Computed values

compound; space group; case; theory; remark; result
InSbS4; I-4; -; r2SCAN+rVV10; -; mean atomic volume 27.3 A^3/atom
Tl2SeS; P4/mbm; temperature: 300; r2SCAN+rVV10; -; phonon thermal conductivity along the c axis at 300 K from r2SCAN Boltzmann transport calculations 1.01 W m-1 K-1
Ge5P12Se5; P21/m; -; r2SCAN+rVV10, at 0 K, by one route; -; spontaneous polarization Ps 0 μC cm⁻²
Zn3MoO4; P42/mmc; temperature: 300; Boltzmann equation in r2SCAN+U; without scattering by spins; "average lattice thermal conductivity at 300 K (r2SCAN+U) 21.8 W m-1 K-1; κ_lat along the lowest-conductivity axis (T = 300 K, BTE, r²SCAN+U) 19.25 W m-1 K-1; ratio of κph along the most conductive direction to that along the least conductive (300 K, Boltzmann equation, r²SCAN+U) 1.20"